Calculated properties

Q: What does DFT (PBE) give for the (1 1 1) surface plane of CaF2-type cobalt disilicide (film thickness 15.3 Å) (remark: doubtful: it includes the strain energy of another functional's geometry)?
A: The specific surface energy is 1.47 J/m2.

Task: estimate the DFT (r2SCAN) result for I_Te (site 1 of 2) in trigonal Al2TeSe (P3m1) (substitution level 1/8).
Answer: total spin magnetic moment of the cell 1 μ_B and largest on-site spin moment 0.061 μ_B

Q: What does DFT (PBE) give for the (11-20) surface plane of trigonal AlGaScN3 (P3m1) (film thickness 7.6 Å)?
A: The valence band maximum below the vacuum level is 4.12 eV.

Task: estimate the WC result for the (0 0 1) surface plane of B1 indium mononitride (film thickness 4.6 Å).
Answer: density of states within about 0.2 eV of the Fermi energy 0.097 states/eV per atom

Task: estimate the DFT (PBEsol) result for neutral Sn_Hg in trigonal SnHgNP (P3m1) (relative to the pure elements, supercell of 36 atoms) (remark: doubtful: it includes the strain energy of another functional's geometry).
Answer: E_f -1.01 eV

Task: estimate the DFT (PBEsol) result for the (001) surface of ScGaN2 (Fd-3m) (10.9 Å film).
Answer: E_vac − E_CBM 3.02 eV

Task: estimate the PW91 result for a (100)-oriented film of MoWSi4 (~8 Å slab cut parallel to the {001} planes of the tetragonal parent structure).
Answer: electron work function 4.57 eV

Q: What does DFT (PBEsol) give for the (1 1 0) surface plane of tetragonal lutetium orthoniobate (I41/amd) (film thickness 5.0 Å)?
A: The valence band maximum below the vacuum level is 7.44 eV.

Q: What does HSE06@PBE give for the (1 0 0) surface plane of orthorhombic zinc silicon nitride (film thickness 10.5 Å)?
A: The calculated direct band gap is 3.472 eV.

Task: estimate the DFT (PBE) result for Ga2Al2Sb3As (Fmm2) (remark: doubtful: the gap is so narrow that the bands may be inverted).
Answer: m_e* 0.11 m₀

Q: What does DFT (r2SCAN) give for the (11-20) surface plane of hexagonal AuPt (P-6m2) (film thickness 5.6 Å)?
A: The electron work function is 5.27 eV.

Q: What does DFT (r2SCAN) give for Cu substituting for Li in LiPd7 (Fm-3m) (1 in 4) (remark: doubtful)?
A: The density of states within about 0.4 eV of the Fermi energy is 1.140 states/eV per atom.